Compound; Symmetry; Case; Theory; Remark; Result
Pt8CoAuZn6; Cmmm; -; OFR2; doubtful: it includes the strain energy of another functional's geometry; heat of formation -0.41 eV atom⁻¹
tetragonal Ru-Rh-Co compound RuRh2Co; P4/mmm, No. 123; -; WC; -; "D(E) averaged from about 0.2 eV below to about 0.2 eV above E_F 1.171 states/eV per atom; average band velocity magnitude at E_F 3.973 10⁵ m/s; DOS spin polarization near E_F -20.72 %; maximum spin magnetic moment on a single atom 1.635 Bohr magnetons"
tetragonal strontium lanthanum titanium oxide SrLaTi2O6; I-42m, No. 121; point defect La_Sr[0], 40-atom supercell; HSE06; -; D(E) averaged from about 0.4 eV below to about 0.4 eV above E_F 0.268 states/eV per atom
(010) monoclinic Au3InSbBi surface; P2_1/m, No. 11; 8.2 Å thick film; PBEsol; -; work function 4.07 eV
rhombohedral Al2NP; R3m, No. 160; point defect Sn_P, 1 in every 7 substituted; HSEsol; doubtful: a hybrid seldom loses a moment, so this one has probably kept a false state from its start; "calculated width of the largest electronic gap close to E_F 0.279 eV; calculated electronic gap between occupied and empty levels 0.000 eV; cell spin magnetic moment 0.000 Bohr magnetons; maximum spin magnetic moment on a single atom 0.000 Bohr magnetons"
(110) tetragonal Zr-Pd-Al compound Zr2PdAl surface; P4/mmm, No. 123; 6.4 Å thick film; r2SCAN; -; D(E) averaged from about 0.2 eV below to about 0.2 eV above E_F 0.739 states/eV per atom
tetragonal Y-Rh-In-Ga compound YRhInGa4; P4/mmm, No. 123; point defect Sn_Ga, 1 in every 16 substituted; r2SCAN; -; energy of substitution 0.53 eV
Hf2Ge; I4/mcm; Zr substituting for Hf, 1 in 16; vdW-DF2; -; D(E) averaged from about 0.4 eV below to about 0.4 eV above E_F 0.457 states/eV per atom
(100) tetragonal barium iron selenide BaFe2Se4 surface; I4/m, No. 87; 11.5 Å thick film; LDA; doubtful: it includes the strain energy of another functional's geometry; surface formation energy 0.80 J/m²
Ti3FeN; Cmcm; (110) surface, 5.7 Å film; LDA; -; work function 3.05 eV
tetragonal niobium tungsten molybdenum silicide NbWMo2Si8; I4/mmm, No. 139; -; r2SCAN-L; -; D(E) averaged from about 0.4 eV below to about 0.4 eV above E_F 0.235 states/eV per atom
rhombohedral Sn2La3BiPb2O12; R3, No. 146; -; MACE-MPA-0+D3(BJ) (machine-learned potential); -; bulk elastic modulus 72 GPa
trigonal YSb4Te7; P-3m1, No. 164; point defect H_i[0], 36-atom supercell; rVV10; -; D(E) averaged from about 0.4 eV below to about 0.4 eV above E_F 0.347 states/eV per atom
KTlO; C2/m; (010) surface, 5.4 Å film; HSE06; -; calculated E_g (direct) 1.526 eV
Zr2TaGe2; P4/mbm; -; MS2; -; D(E) averaged from about 0.4 eV below to about 0.4 eV above E_F 0.485 states/eV per atom
(001) monoclinic Ca-Ir-Pt compound Ca4IrPt surface; C2/c, No. 15; 10.5 Å thick film; LDA; -; D(E) averaged from about 0.2 eV below to about 0.2 eV above E_F 0.506 states/eV per atom
hexagonal zirconium gallium tin carbide Zr4GaSnC2; P-6m2, No. 187; -; LDA; -; D(E) averaged from about 0.4 eV below to about 0.4 eV above E_F 0.326 states/eV per atom
Ti-Ir-Au compound TiIrAu; -; film, in (100) orientation,, thickness: approx. 13 Å, indexing: ordered cell, substitution: Ag for outermost Au; PBEsol; -; D(E) averaged from about 0.2 eV below to about 0.2 eV above E_F 0.666 states/eV per atom
orthorhombic strontium copper bismuth antimonide Sr4Cu4BiSb3; Imm2, No. 44; -; r2SCAN; -; heat of formation -0.79 eV atom⁻¹
Ca4PtAu; -; (101) film, about 12 Å thick ({111} on the underlying cubic axes); PBEsol; -; calculated band gap 0.00 eV
(11-20) hexagonal tantalum tungsten nitride TaW3N4 surface; P-6m2, No. 187; 7.2 Å thick film; PBEsol; -; D(E) averaged from about 0.2 eV below to about 0.2 eV above E_F 0.490 states/eV per atom
orthorhombic GaAl3N2Sb2; Cmm2, No. 35; point defect Ge_Sb, 1 in every 8 substituted; MS-B86bl; doubtful: it includes the strain energy of another functional's geometry; energy of substitution 0.30 eV
monoclinic Sn2Si3C2Ge3; C2, No. 5; point defect Ge_C[0], 30-atom supercell; HISS+SOC; -; "calculated width of the largest electronic gap close to E_F 0.747 eV; calculated electronic gap between occupied and empty levels 0.747 eV"
Ca6Si2O; P21/c; Sr substituting for Ca (site 1 of 3), 1 in 24; LC-ωPBE; -; "calculated width of the largest electronic gap close to E_F 4.931 eV; calculated electronic gap between occupied and empty levels 4.931 eV"